Simulation summary

## LaNi5As2 (Immm)
r²SCAN results
mean Bader charge (La): 1.53 e
mean Bader charge (Ni): -0.08 e
mean Bader charge (As): -0.56 e

## WCl<sub>5</sub> (C2/m)
r2SCAN+U+rVV10 results
mean Bader charge (W): 2.34 e
mean Bader charge (Cl): -0.47 e

## Cu<sub>6</sub>Au<sub>5</sub>Ga (Cmmm)
r²SCAN results
mean Bader charge (Cu): 0.29 e
mean Bader charge (Au): -0.43 e
mean Bader charge (Ga): 0.45 e

## CrMoSe<sub>4</sub> (P-6m2)
r2SCAN+rVV10 results
mean Bader charge (Cr): 1.14 e
mean Bader charge (Mo): 1.06 e
mean Bader charge (Se): -0.55 e

## Y<sub>2</sub>MgCu<sub>2</sub> (P4/mbm)
r²SCAN results
mean Bader charge (Y): 1.50 e
mean Bader charge (Mg): 0.89 e
mean Bader charge (Cu): -1.94 e

## Rb<sub>3</sub>Cd<sub>4</sub>F<sub>12</sub> (Im-3m)
r²SCAN results
mean Bader charge (Rb): 0.91 e
mean Bader charge (Cd): 1.56 e
mean Bader charge (F): -0.75 e

## RuRhPt<sub>6</sub> (C2/m)
r²SCAN results
mean Bader charge (Ru): 0.54 e
mean Bader charge (Rh): 0.27 e
mean Bader charge (Pt): -0.14 e

## CoIr<sub>2</sub>Ga<sub>4</sub> (R-3m)
r²SCAN results
mean Bader charge (Co): 0.18 e
mean Bader charge (Ir): -1.41 e
mean Bader charge (Ga): 0.66 e

## CaV<sub>2</sub>(HPO<sub>4</sub>)(PO<sub>4</sub>)<sub>2</sub> (P2<sub>1</sub>/c)
r2SCAN+U results
mean Bader charge (Ca): 1.68 e
mean Bader charge (V): 2.07 e
mean Bader charge (H): 0.66 e
mean Bader charge (P): 3.89 e
mean Bader charge (O): -1.51 e

## VCoB (Pmma)
r²SCAN results
mean Bader charge (V): 1.23 e
mean Bader charge (Co): -0.28 e
mean Bader charge (B): -0.95 e

## Ta<sub>2</sub>Fe<sub>3</sub>Si (P6<sub>3</sub>/mmc)
r²SCAN results
mean Bader charge (Ta): 0.93 e
mean Bader charge (Fe): -0.38 e
mean Bader charge (Si): -0.71 e

## Ag<sub>2</sub>SnF<sub>6</sub> (P2<sub>1</sub>/c)
r²SCAN results
mean Bader charge (Ag): 0.82 e
mean Bader charge (Sn): 2.81 e
mean Bader charge (F): -0.74 e

## Zr<sub>2</sub>TaMn (P4mm)
r²SCAN results
mean Bader charge (Zr): 0.56 e
mean Bader charge (Ta): -0.09 e
mean Bader charge (Mn): -1.02 e

## V<sub>2</sub>IrN (R-3m)
r²SCAN results
mean Bader charge (V): 1.38 e
mean Bader charge (Ir): -1.03 e
mean Bader charge (N): -1.73 e

## Y<sub>2</sub>Au<sub>2</sub>Zn (P4/mbm)
r²SCAN results
mean Bader charge (Y): 1.76 e
mean Bader charge (Au): -1.60 e
mean Bader charge (Zn): -0.32 e

## Hf<sub>4</sub>Ni<sub>3</sub>Pd (Pmm2)
r²SCAN results
mean Bader charge (Hf): 1.53 e
mean Bader charge (Ni): -1.47 e
mean Bader charge (Pd): -1.70 e